DFT results

When V18CuNi2P3 (space group P3) is calculated with vdW-DF2 (remark: doubtful: it includes the strain energy of another functional's geometry), the heat of formation is -0.18 eV atom⁻¹. We ran r2SCAN+D3(BJ) on orthorhombic Zr₃GeO (space group Cmcm, no. 63) and found that its heat of formation is -1.67 eV atom⁻¹. When rhombohedral Sn₆AuPd₃ (space group R3̄m, no. 166) is calculated with r2SCAN, the heat of formation is -0.33 eV atom⁻¹. When RhPt3In (space group Cmcm) is calculated with PBEsol, the heat of formation is -0.23 eV atom⁻¹. We ran LDA on MgTl2SiSe4 (space group I-42m) and found that its heat of formation is -0.62 eV atom⁻¹. When Hf2SeTe3 (space group P-3m1) is calculated with optPBE-vdW, the heat of formation is -0.96 eV atom⁻¹. We ran MACE-MPA-0 (machine-learned potential) on orthorhombic RhCo₃Mg₄Si₂ (space group Amm2, no. 38) and found that its heat of formation is -0.30 eV atom⁻¹. When Hf2NbWC4 (space group C2/m) is calculated with r2SCAN+SOC (remark: doubtful: it includes the strain energy of another functional's geometry), the heat of formation is -0.74 eV atom⁻¹. When monoclinic In₄CuAg₂ (space group C2/m, no. 12) is calculated with r2SCAN, the heat of formation is -0.03 eV atom⁻¹. We ran HSE06 on hexagonal RuNbZrC (space group P6̄m2, no. 187) (remark: doubtful: it includes the strain energy of another functional's geometry) and found that its heat of formation is -0.52 eV atom⁻¹. When Co3Ni2Ag (space group P-6m2) is calculated with PBEsol, the heat of formation is 0.15 eV atom⁻¹. When monoclinic Zr₂O₂TeS (space group Cm, no. 8) is calculated with rev-vdW-DF2, the heat of formation is -2.31 eV atom⁻¹. We ran r2SCAN+SOC on Ti2Pt6CuAg3 (space group Cm) and found that its heat of formation is -0.45 eV atom⁻¹. We ran r2SCAN on rhombohedral Al₄Pt₂Co (space group R3̄m, no. 166) and found that its heat of formation is -0.93 eV atom⁻¹. When monoclinic ordered W₀.₆Mo₀.₄S₁.₄Se₀.₆ (space group Cm, no. 8) is calculated with HSE06+D3(BJ) (remark: doubtful: it includes the strain energy of another functional's geometry), the heat of formation is -0.92 eV atom⁻¹. We ran SCAN+rVV10 on hexagonal SnCsSb (space group P6₃mc, no. 186) (remark: doubtful: it includes the strain energy of another functional's geometry) and found that its heat of formation is -0.40 eV atom⁻¹. We ran PBEsol on triclinic ordered Ag₂HgSnSe₀.₅S₃.₅ (space group P1, no. 1) and found that its heat of formation is -0.23 eV atom⁻¹. When trigonal RhRb₃F₆ (space group P3̄m1, no. 164) is calculated with HSE06, the heat of formation is -2.50 eV atom⁻¹. We ran MS0 on an isolated sheet of monoclinic ordered In₀.₂₅Ga₀.₇₅Te₀.₅Se₀.₅ (space group Cm, no. 8) (1L nanosheet) (remark: doubtful: it includes the strain energy of another functional's geometry) and found that its heat of formation is -0.39 eV atom⁻¹. When tetragonal Nb₂Ti₂CN₃ (space group P4/mmm, no. 123) is calculated with r2SCAN, the heat of formation is -1.37 eV atom⁻¹. We ran HSE06 on tetragonal Pt₂ScSi₂ (space group P4/nmm, no. 129) (remark: doubtful: it includes the strain energy of another functional's geometry) and found that its heat of formation is -1.10 eV atom⁻¹. When cubic ordered LuSe₀.₂₅S₀.₇₅ (space group Pm3̄m, no. 221) is calculated with SOGGA, the heat of formation is -1.84 eV atom⁻¹. When orthorhombic ordered In₀.₈Al₀.₂P₀.₈Sb₀.₂ (space group Imm2, no. 44) is calculated with HSE06, the heat of formation is -0.34 eV atom⁻¹. When monoclinic RuLa₆Te₅ (space group C2/m, no. 12) is calculated with r2SCAN, the heat of formation is -1.60 eV atom⁻¹.